First-principles data

* CrGeSe3 (R-3): r²SCAN+rVV10 shifted to the HSE06 gap refractive index at 589 nm (E ⊥ c) 3.90, index of refraction along c at a wavelength of 589 nm 3.29
* cesium perbromate (I4_1/amd): r²SCAN shifted to the HSE06 gap refractive index at 589 nm (E ⊥ c) 1.65, index of refraction along c at a wavelength of 589 nm 1.64
* NpTeI (Pmmn): r²SCAN+rVV10 shifted to the HSE06 gap refractive index along the a axis at 589 nm 2.88, refractive index along the b axis at 589 nm 3.44, index of refraction along c at a wavelength of 589 nm 2.66
* Al4BaSe7 (Pc): r²SCAN+rVV10 shifted to the HSE06 gap refractive index along the b axis at 589 nm 2.43, index of refraction at 589 nm for light polarized perpendicular to the ab-plane 2.45, refractive index along the a axis at 589 nm 2.47
* FrAgPaS3 (Cmcm): r²SCAN+rVV10 shifted to the HSE06 gap refractive index along the a axis at 589 nm 2.34, refractive index along the b axis at 589 nm 2.15, index of refraction along c at a wavelength of 589 nm 2.35
* gillespite-type CrBaSi4O10: r²SCAN+U shifted to the HSE06 gap refractive index at 589 nm (E ⊥ c) 1.61, index of refraction along c at a wavelength of 589 nm 1.63
* CaTlP3O9 (P-6c2): r²SCAN shifted to the HSE06 gap refractive index at 589 nm (E ⊥ c) 1.64, index of refraction along c at a wavelength of 589 nm 1.67
* RbNpVBr6 (P-31c): r²SCAN+U+rVV10 shifted to the HSE06 gap refractive index at 589 nm (E ⊥ c) 1.78, index of refraction along c at a wavelength of 589 nm 1.73
* BiPbNaO3 (P2_1/m): r²SCAN+rVV10 shifted to the HSE06 gap RI at 589 nm (28° from the c axis) 2.28, n(589 nm) at 37° from the a axis 2.41, refractive index along the b axis at 589 nm 2.52
* WLa2O6 (C2/c): r²SCAN shifted to the HSE06 gap refractive index along the b axis at 589 nm 2.07, index of refraction at 589 nm for light polarized perpendicular to the ab-plane 2.09, refractive index along the a axis at 589 nm 2.14
* Tb2Co(SO4)2(TeO3)2 (P-1): r²SCAN+U shifted to the HSE06 gap RI at 589 nm (30° from the c axis) 1.79, n (λ = 589 nm, E at 55° to b) 1.86, n(589 nm) at 23° from the a axis 1.88
* EuGeBr4 (C2): r²SCAN+rVV10 shifted to the HSE06 gap refractive index at 589 nm nearly normal to the bc plane 1.96, refractive index along the b axis at 589 nm 2.03, RI at 589 nm (9° from the c axis) 2.07
* sodium monouranate (Pbca): r²SCAN shifted to the HSE06 gap+SOC refractive index along the a axis at 589 nm 1.94, refractive index along the b axis at 589 nm 1.93, index of refraction along c at a wavelength of 589 nm 1.91
* MgCaF4 (C2/c): r²SCAN shifted to the HSE06 gap RI at 589 nm (12° from the c axis) 1.42, refractive index along the b axis at 589 nm 1.43, n(589 nm) at 27° from the a axis 1.44
* VPu2Cl8 (C2/m): r²SCAN+U+rVV10 shifted to the HSE06 gap RI at 589 nm (33° from the c axis) 1.90, n(589 nm) at 38° from the a axis 2.05, refractive index along the b axis at 589 nm 2.13
* Bi2NiMnO6 (P21/c): r²SCAN+U shifted to the HSE06 gap refractive index along the b axis at 589 nm 2.90, refractive index n for 589 nm light polarised almost normal to the a–b plane 2.93, n(589 nm) at 5° from the a axis 2.96
* In3ScY2Se6 (C2/m): r²SCAN+rVV10 shifted to the HSE06 gap refractive index along the a axis at 589 nm 3.41, refractive index along the b axis at 589 nm 3.41, index of refraction at 589 nm for light polarized perpendicular to the ab-plane 3.95
* Ti2Pr6O6S7 (P2_1/m): r²SCAN shifted to the HSE06 gap n(589 nm) at 22° from the a axis 2.64, refractive index along the b axis at 589 nm 2.67, RI at 589 nm (29° from the c axis) 2.81
* ScAuCaS3 (Cmcm): r²SCAN shifted to the HSE06 gap refractive index along the a axis at 589 nm 2.53, refractive index along the b axis at 589 nm 2.51, index of refraction along c at a wavelength of 589 nm 2.91
* Hf2AcLiN4 (Cmcm): r²SCAN shifted to the HSE06 gap refractive index along the a axis at 589 nm 3.55, refractive index along the b axis at 589 nm 3.06, index of refraction along c at a wavelength of 589 nm 2.91
* BaCa2WN4 (Pmn21): r²SCAN shifted to the HSE06 gap refractive index along the a axis at 589 nm 2.35, refractive index along the b axis at 589 nm 2.36, index of refraction along c at a wavelength of 589 nm 2.33
* C4H12N4O7Zn (P-1): r²SCAN+rVV10 shifted to the HSE06 gap RI at 589 nm (45° from the c axis) 1.61, refractive index at 589 nm in another direction 45° from the c axis 1.62, n (λ = 589 nm, E at 31° to b) 1.69
* scandium(III) selenide (R-3m): r²SCAN+rVV10 shifted to the HSE06 gap refractive index at 589 nm (E ⊥ c) 3.11, index of refraction along c at a wavelength of 589 nm 2.78
* Au2Cs3F (Cmcm): r²SCAN shifted to the HSE06 gap refractive index along the a axis at 589 nm 2.22, refractive index along the b axis at 589 nm 2.20, index of refraction along c at a wavelength of 589 nm 2.28
* BiPb2NaBr8 (P2/m): r²SCAN shifted to the HSE06 gap+SOC refractive index along the b axis at 589 nm 2.44, n(589 nm) at 36° from the a axis 2.48, RI at 589 nm (37° from the c axis) 2.53
* CH3NH3SnI3 (Pm): r²SCAN+rVV10 shifted to the HSE06 gap refractive index along the b axis at 589 nm 2.95, RI (589 nm, ⊥ bc plane) 2.99, index of refraction along c at a wavelength of 589 nm 3.02
* SmLa2Rb3S6 (C2/m): r²SCAN+rVV10 shifted to the HSE06 gap index of refraction at 589 nm for light polarized perpendicular to the ab-plane 2.15, refractive index along the b axis at 589 nm 2.28, refractive index along the a axis at 589 nm 2.28
* Sn3Bi2S8 (C2/m): r²SCAN+rVV10 shifted to the HSE06 gap refractive index n for 589 nm light polarised almost normal to the a–b plane 3.27, refractive index along the b axis at 589 nm 3.47, n(589 nm) at 5° from the a axis 3.78
* ZnCaSrSbP (Cmc2_1): r²SCAN+rVV10 shifted to the HSE06 gap refractive index along the a axis at 589 nm 3.93, refractive index along the b axis at 589 nm 3.54, index of refraction along c at a wavelength of 589 nm 3.58
* CaPb4Te5 (I4/mmm): r²SCAN+rVV10 shifted to the HSE06 gap refractive index at 589 nm (E ⊥ c) 7.17, index of refraction along c at a wavelength of 589 nm 6.03
* Ti3Pr2O8Cl2 (Pbcn): r²SCAN shifted to the HSE06 gap refractive index along the a axis at 589 nm 2.12, refractive index along the b axis at 589 nm 2.10, index of refraction along c at a wavelength of 589 nm 2.14
* UAuKTe3 (Cmcm): r²SCAN+rVV10 shifted to the HSE06 gap refractive index along the a axis at 589 nm 3.50, refractive index along the b axis at 589 nm 3.08, index of refraction along c at a wavelength of 589 nm 3.68